{"compound": "STe2", "space_group": "Fmmm", "method": "r²SCAN+D3(BJ)", "average volume per atom [Å³ per atom]": 29.2}
{"compound": "AgSc₂AsSe₂", "space_group": "I-4m2", "method": "r2SCAN", "lowest q = 0 optical phonon frequency ν_opt (minus sign if imaginary) [cm-1]": 28.64, "mean electronic dielectric constant ε∞": 6.863, "n_avg (long-wavelength limit, mean over directions)": 2.620}
{"compound": "ZrSSe", "space_group": "R-3m", "method": "r²SCAN+D3(BJ)", "lowest q = 0 optical phonon frequency ν_opt (minus sign if imaginary) [cm-1]": 21.49}
{"compound": "Na2NiO2", "space_group": "P-3m1", "method": "CHGNet 0.3.0 (machine-learned potential)", "remark": "doubtful: it relaxed to a cell whose proportions differ from the given one's by over 8%", "lowest q = 0 optical phonon frequency ν_opt (minus sign if imaginary) [cm-1]": 143.6}
{"compound": "LaBr₂ (lanthanum(II) bromide)", "space_group": "R3m", "system": "+1.2% equibiaxial strain in (0001)", "method": "r²SCAN+D4", "remark": "doubtful: the average over energy may be far from the value at the Fermi level itself, and can even change the other way", "N(E) within ~0.2 eV of EF [states/eV per atom]": 1.504}
{"compound": "Rh₆CuNiAl₄", "space_group": "I4/mmm", "method": "AM05", "net magnetization [μ_B/atom]": 0.14}
{"compound": "LiCl₃", "space_group": "R-3m", "method": "r2SCAN", "calculated Eg [eV]": 2.09}
{"compound": "NiCuBi₂", "space_group": "P-3m1", "method": "PBEsol", "bulk modulus B [GPa]": 93}